Compound & Space group & Method & Remark & Energy of mixing from Au and Co in the Fm-3m structure [meV/atom] \\
\hline
CoAu & P4/mmm & PBEsol & doubtful: the cell and its end members may not have kept one structure & 252.4 \\